optB88-vdW//rev-vdW-DF2 predicts that Ru(acac)2(CO)2 adsorbed on Ru(0001) precovered with 15.7 Si per nm² (1.59 nm² cell, acac: acetylacetonate) (remark: the same calculation in rev-vdW-DF2 missed its lab check on clean surfaces; the search may have missed a lower arrangement of the layer; it binds differently on the clean surface) has a shift in adsorption energy vs. the clean surface (positive if weaker) of 1.67 eV.